DFT results

We ran DFT-r2SCAN on MnRh (Pnma) and found that its theoretical density is 9.43 g/cc, its formation energy ΔE_cp relative to the most competing phases is 95 meV per atom, its cohesion energy is 4.66 eV per atom and its N(E_F) is 1.09 per eV per atom.
We ran DFT-r2SCAN on FeRuZnSi (I-4m2) and found that its theoretical density is 8.35 g/cc, its cohesion energy is 4.46 eV per atom and its N(E_F) is 0.59 per eV per atom.
We ran r²SCAN+U on KV3O5 (P2_1) and found that its theoretical density is 4.20 g/cc and its formation energy ΔE_cp relative to the most competing phases is 4 meV per atom.
We ran DFT-r2SCAN on K2PtCl6-type rubidium hexachlorohafnate and found that its theoretical density is 3.53 g/cc, its formation energy ΔE_cp relative to the most competing phases is -100 meV per atom and its cohesion energy is 4.03 eV per atom.